Simulation summary

[DFT (r2SCAN)] cubic Ba2ZrTiO6 (space group No. 225), substitutional vanadium impurity at the titanium site, sublattice concentration 1/4: unit cell dimension a = 8.176 Å, average distance from the dopant site to its 6 nearest neighbors = 1.965 Å, volume change per atom = -0.532 %
[EAM (force field)] rhombohedral Fe2Co3Ni2 (space group No. 160): B0 = 158 GPa
[WC] tetragonal Ti2MoMn3(110) surface (space group No. 123), film thickness 8.3 Å: net magnetization = 0.38 μB per atom
[mBEEF] monoclinic W2NiP3(100) surface (space group No. 12), film thickness 18.2 Å: electron work function = 4.67 eV
[MEAM (force field)] tetragonal CoPd2 (space group No. 139): Voigt–Reuss–Hill shear modulus = 94.27 GPa, Hill-averaged Young's modulus = 251.8 GPa, elastic constant C11 = 362.7 GPa, elastic constant C12 = 190.6 GPa, elastic constant C13 = 211.1 GPa, elastic constant C33 = 346.5 GPa
[hybrid DFT (HSE06)] Si8CGe7 (space group Cm), neutral H interstitial, 32-atom cell, from the pure elements (remark: doubtful: it includes the strain energy of another functional's geometry): defect formation energy = 1.54 eV
[DFT (r2SCAN)] Cu3Au-type Pt3In, substitutional magnesium impurity at the indium site, sublattice concentration 1/8: density of states within about 0.4 eV of the Fermi energy = 0.686 states/eV per atom
[rMS-RPBEl] rhombohedral KBiSSe(11-20) surface (space group No. 160), film thickness 6.2 Å (remark: doubtful: it includes the strain energy of another functional's geometry): surface energy per unit area = 0.36 J/m2
[DFT (r2SCAN)] rhombohedral Ti4Ir2Co (space group No. 166), neutral titanium vacancy (7-fold site), supercell size: 28 atoms, reference: pure elements: defect formation energy = 2.95 eV
[DFT (r2SCAN)] trigonal HfTaNb (space group No. 156), neutral niobium vacancy, supercell size: 27 atoms: density of states within about 0.4 eV of the Fermi energy = 1.165 states/eV per atom
[DFT (PBEsol)] monoclinic Fe5Sn (space group No. 10): net magnetization = 1.85 μB per atom
[SevenNet-l3i5 (machine-learned potential)] monoclinic Mg2Zn8Se2Te5S3 (space group No. 6): ΔHf = -0.69 eV/atom